Simulation summary

r2SCAN run on AgInBi (Immm) finished: cell volume per atom = 25.0 Å^3/atom